Computed values

Crystal & Symmetry & System & Theory & Remark & Result \\
\hline
monoclinic ordered BCl$_{1.5}$I$_{1.5}$ & #6 & - & G0W0+BSE & - & binding energy E$_b$ of the lowest-energy direct exciton 2.605 eV; E$_{opt}$ (first bright exciton) 4.697 eV; refractive index n at 589 nm with electron-hole interaction 1.684 \\
tetragonal ZrVGe & #139 & - & PET-OMat-S (machine-learned potential) & - & lowest ω$_{opt}$(Γ) (< 0 if imaginary) 121.7 cm^-1 \\
VPd7 & I4/mmm & +2% uniaxial strain along [110], other dimensions held & optB88-vdW & - & electronic density of states near the Fermi level (within about 0.2 eV) 1.013 states/eV per atom \\
Rb4SeTe & R-3m & -2.4% biaxial strain in the (11-20) plane & r2SCAN & - & lowest ω$_{opt}$(Γ) (< 0 if imaginary) 32.92 cm^-1; direction-averaged optical dielectric constant 3.181; long-wavelength refractive index n$_∞$ averaged over polarisation directions 1.784 \\
tetragonal Pd$_2$InHf & #123 & - & PBEsol & - & formation energy per atom -0.65 eV per atom \\
Ag2Al2Se2TeS & P1 & at 2 GPa & HSE06 & - & calculated bandgap 2.38 eV \\
trigonal TiAg & #164 & 4 + 4 superlattice & HSE06 & - & electronic density of states near the Fermi level (within about 0.4 eV) 0.508 states/eV per atom \\
orthorhombic ZnGa$_2$SnN$_4$ & #25 & - & mBJ & doubtful & directionally averaged hole effective mass (harmonic mean) 0.972 m0 \\
Y2AgP2O & C2/m & - & PBEsol & - & calculated bandgap 0.00 eV \\
SrPbZnO2ICl & Cm & - & HSE06 & - & ρ 5.477 g/cm^3; mean nearest-neighbor separation 2.351 Å; lattice parameter along the a axis 11.46 Å; lattice parameter b 4.043 Å; c lattice constant 8.329 Å; interaxial angle β in the conventional cell 119.4 deg \\
rhombohedral NaRhSe$_2$ & #166 & - & PBEsol on HSE06 bands + spin-orbit coupling & - & electron mobility averaged over all directions at 300 K 249.8 cm² V⁻¹ s⁻¹; electron mobility in the ab plane at 300 K 288.4 cm² V⁻¹ s⁻¹; electron mobility (∥ c, 300 K) 172.8 cm² V⁻¹ s⁻¹ \\
TaNi6Sn & P4/mmm & - & PBEsol & - & electronic density of states near the Fermi level (within about 0.2 eV) 0.569 states/eV per atom; Voigt–Reuss–Hill shear modulus 94.64 GPa; E$_{Hill}$ 247.2 GPa; elastic stiffness c11 309.9 GPa; elastic stiffness c12 165.7 GPa; elastic stiffness c13 166.3 GPa \\
CrCdAlF6 & P312 & on the lattice of CrCdInF6 & PBEsol+DMFT & - & calculated bandgap 2.48 eV \\
trigonal Pb$_2$SnS$_2$Se & #156 & - & LDA & - & atomic volume 25.0 Å³ per atom \\
AgAlSiSe4 & I-4 & - & HSE06 & - & lowest ω$_{opt}$(Γ) (< 0 if imaginary) 50.67 cm^-1 \\
A15 Ta$_3$Au & - & +1% uniaxial strain along [001] & HSE12s & - & lowest ω$_{opt}$(Γ) (< 0 if imaginary) 76.00 cm^-1 \\
Cu$_{2}$Hg$_{2}$Sc$_{2}$TeS$_{5}$ & #1 & - & r2SCAN & - & ρ 5.255 g/cm^3; mean nearest-neighbor separation 2.392 Å; lattice parameter along the a axis 6.982 Å; lattice parameter b 6.984 Å; c lattice constant 7.095 Å; mean distance d$_{avg}$ of the 4 nearest atoms from the Sc site 2.503 Å \\
tetragonal NiCuSn$_4$ & #123 & - & PBEsol & - & lowest ω$_{opt}$(Γ) (< 0 if imaginary) 61.33 cm^-1 \\
monoclinic AuBrCl & #11 & - & r²SCAN+D3(BJ) & - & calculated bandgap 0.00 eV \\
NiSn & P63/mmc & +0.75% uniaxial strain along [0001] & r2SCAN & - & mean transverse strain ε$_{trans}$ -0.244 % \\
Ca2HgCuP2 & P-6m2 & - & PBEsol & - & lowest ω$_{opt}$(Γ) (< 0 if imaginary) -128.9 cm^-1 \\
tetragonal ordered ZnSe$_{0.4}$Te$_{0.6}$ & #119 & - & Stillinger-Weber (force field) & without LO-TO splitting & highest optical phonon frequency at Γ 310 cm^-1 \\
tetragonal W$_2$NbSb & #131 & - & PBEsol & - & formation energy per atom 0.14 eV per atom \\
rhombohedral Bi$_2$CrInO$_6$ & #146 & - & r2SCAN & - & magnetic moment 0.30 μB/atom \\
triclinic H$_3$BOF$_4$ & #2 & at 3 GPa & rVV10 & - & calculated bandgap 7.83 eV \\
In3PS3 & Cm & on the lattice of In3AsS3 & r2SCAN & - & mean nearest-neighbor separation 2.474 Å; mean distance d$_{avg}$ of the 4 nearest atoms from the P site 2.565 Å \\
hexagonal LaFBr$_2$ & #194 & +0.75% uniaxial strain along [11-20] & PET-MAD-S 1.6+D3(BJ) (machine-learned potential) & without LO-TO splitting & highest optical phonon frequency at Γ 302 cm^-1 \\
rhombohedral ordered Ga$_{0.5}$Al$_{0.5}$SbS$_3$ & #160 & - & r²SCAN+D3(BJ) & - & formation energy per atom -0.62 eV per atom \\
MgHg3Zn2S2Se4 & P1 & - & PBEsol & - & atomic volume 24.8 Å³ per atom \\
V3InC2 & P63/mmc & - & r2SCAN & - & electronic density of states near the Fermi level (within about 0.4 eV) 0.607 states/eV per atom \\
MgCd2ZnTe4 & P-42m & - & revM11 & - & calculated bandgap 5.95 eV \\
orthorhombic TiTa & #74 & - & PBEsol & - & atomic volume 17.0 Å³ per atom \\